DFT results

Formula  Case  Theory  Remark  Change in the ferromagnetic slab's spin magnetic moment on monolayer formation [μB per molecule]
clean Ni(111) single-crystal surface  ordered monolayer of the thiol C6H6S (R-SH → RS* + ½ H2, R = phenyl), areal density 4.81 nm⁻², 2-molecule supercell  BEEF-vdW on rev-vdW-DF2 geometries  not checked against measurements; uncertain by about 0.2 μB  -0.3